Simulation summary

Ba4 Br5 P1 (Immm, No. 71) | DFT-LDA | average electron effective mass: 0.44 m₀
Al2 In1 Li3 Te6 (I-4, No. 82) | DFT (PBEsol) | average electron effective mass: 0.61 m₀
Al2 Br8 Cd1 Zn1 (P1, No. 1) | optB88-vdW | average electron effective mass: 0.57 m₀
Cd1 O2 S1 Se1 Zn3 (P1, No. 1) | r2SCAN meta-GGA | average electron effective mass: 0.14 m₀
sodium tetrafluorobromate(III) (I-4, No. 82) | TASK | average electron effective mass: 4.05 m₀
Cd1 Mg1 Se3 Zn1 (Imm2, No. 44) | DFT (PBEsol) | average electron effective mass: 0.11 m₀
Cs1 Li1 Se1 (P-6m2, No. 187) | DFT-LDA | average electron effective mass: 0.28 m₀
InGa3Ge4O14 (R-3m) | r2SCAN meta-GGA | average electron effective mass: 0.23 m₀
K2HgSiSe4 (I-42m) | DFT (PBEsol) (remark: doubtful) | average electron effective mass: 0.51 m₀
In1 Na1 Te2 (P-4m2, No. 115) | r2SCAN meta-GGA | average electron effective mass: 0.17 m₀
Ca1 Cr4 Mn1 Se8 (F-43m, No. 216) | r2SCAN meta-GGA | average electron effective mass: 0.38 m₀
Al7 As1 P4 Sb2 (P1, No. 1) | r2SCAN meta-GGA (remark: doubtful) | average electron effective mass: 0.32 m₀
In2PSb (Cm) | r²SCAN+D3(BJ) (remark: doubtful: the gap is so narrow that the bands may be inverted) | average electron effective mass: 0.03 m₀
In1 Se3 Y1 (P2_1/m, No. 11) | SOGGA | average electron effective mass: 0.22 m₀
Al1 Au2 B1 Se4 (I-4, No. 82) | r2SCAN meta-GGA | average electron effective mass: 0.09 m₀
ScHBrI (R3m) | r²SCAN+D3(BJ) | average electron effective mass: 1.23 m₀
Zn3Se2Te (I-4m2) | SCAN | average electron effective mass: 0.11 m₀
YGaAl3N5 (Imm2) | r2SCAN meta-GGA | average electron effective mass: 0.36 m₀
Co4 Ge3 Nb2 Si1 Ta2 (I-42m, No. 121) | mBJ | average electron effective mass: 0.26 m₀
Ba1 Bi1 In1 (P3m1, No. 156) | r2SCAN meta-GGA (remark: doubtful) | average electron effective mass: 0.18 m₀
As1 Au1 Cs2 (Cmcm, No. 63) | WC | average electron effective mass: 0.43 m₀
Cd1 O4 P1 Rb1 (I-4, No. 82) | r2SCAN meta-GGA | average electron effective mass: 0.54 m₀
N1 O2 Ti1 Y1 (I2_12_12_1, No. 24) | r²SCAN+D3(BJ) | average electron effective mass: 0.80 m₀
As1 S2 Sc3 Se4 (Cm, No. 8) | r²SCAN+SOC | average electron effective mass: 0.77 m₀
Cs1 Fr2 I6 K3 (C2/m, No. 12) | r²SCAN+D4+SOC | average electron effective mass: 0.34 m₀
Hf1 S1 Se3 Sn1 (Cm, No. 8) | HSE06+D3(BJ) (remark: doubtful) | average electron effective mass: 0.38 m₀
Br5 Ge4 I3 (Cm, No. 8) | rVV10 | average electron effective mass: 0.33 m₀
Si2STe2Se (Cm) | r²SCAN+D3(BJ) | average electron effective mass: 0.54 m₀
Bi1 Hg1 K1 Sr1 (F-43m, No. 216) | HLE16 | average electron effective mass: 0.28 m₀
Cd4 Pb1 Se5 (Imm2, No. 44) | PBEsol+D3(BJ) | average electron effective mass: 0.53 m₀
Cl6 Mg1 Sn1 (R-3, No. 148) | r²SCAN+D3(BJ) | average electron effective mass: 0.78 m₀
H1 Se2 Y1 (Pmn2_1, No. 31) | rVV10 | average electron effective mass: 0.89 m₀